Simulation summary

At the r²SCAN level, Na2CeO3 in C2/c, No. 15 shows a magnetic moment of 0.00 μ_B/atom.